| compound | case | theory | remark | result |
|---|---|---|---|---|
| bare (110) face of NiAl | surface Al atom (bonded to 6 Ni and 4 Al, and to Ga of the adsorbate; 0.1 Å above the adsorbate-free surface's top heavy atom) beside intact adsorbed GaEt3, surface concentration Γ = 1.08 nm⁻² | PBEsol ΔSCF on r2SCAN+rVV10 geometries | its lab check passed, but had no case like this; its calibration, in a metal, may not carry over; at best metastable, as a reacted form is lower | core-level Al 2p3/2 binding energy (from the Fermi level, calibrated to one measured line) 72.79 eV |
| SiO2(101) (α-cristobalite, 4.9 F nm⁻²) | Al atom (bonded to 3 Cl, and to F of the surface) of intact adsorbed AlCl3, surface concentration Γ = 0.61 nm⁻² | PBEsol ΔSCF on r2SCAN+rVV10 geometries | its lab check passed, but had no case like this; its calibration, in a metal, may not carry over | core-level Al 2p3/2 binding energy (from the vacuum level of the adsorbate-free surface, calibrated to one measured line) 81.26 eV |
| amorphous Al2O3 with 7.2 F per nm² | surface Al atom (bonded to F and 4 O, and to O of the adsorbate; 1.8 Å below the adsorbate-free surface's top heavy atom) beside intact adsorbed MeOH, coverage 0.90 per nm² | HSE06 ΔSCF on r2SCAN+rVV10 geometries | its lab check passed, but had no case like this; one small patch, and a learned potential made the glass; the surface is metastable, as it has a lower form; its calibration, in a metal, may not carry over | core-level Al 2p3/2 binding energy (from the vacuum level of the adsorbate-free surface, calibrated to one measured line) 81.91 eV |
| NH2/H-terminated AlN(10-10) (one NH2 on each top-layer Al, one H on each top-layer N) | Al atom (in C2H7AlN; bonded to N and C, and to 2 N of the surface) of the adsorbed product of the step N-AlEt2* + NH3 → N-AlEt(NH2)* + C2H6 (earlier: AlEt3 monomer binds at N-H and loses Et as C2H6), surface concentration Γ = 1.08 nm⁻² | PBEsol ΔSCF on r2SCAN+rVV10 geometries | its lab check passed, but had no case like this; its calibration, in a metal, may not carry over; the product may have lower forms | core-level Al 2p3/2 binding energy (from the vacuum level of the adsorbate-free surface, calibrated to one measured line) 77.06 eV |
| bare (110) face of RuAl | surface Al atom (bonded to 6 Ru and 3 Al, and to F of the adsorbate; level with the adsorbate-free surface's top heavy atom; one of 3 alike) beside reacted SF4 (split into FS (on Ru), F (on Al) and 2 × F (on Al and Ru)), surface concentration Γ = 1.00 nm⁻² | RPBE ΔSCF on r2SCAN+rVV10 geometries | its lab check passed, but had no case like this; its calibration, in a metal, may not carry over; other products may be lower | core-level Al 2p3/2 binding energy (from the Fermi level, calibrated to one measured line) 72.64 eV |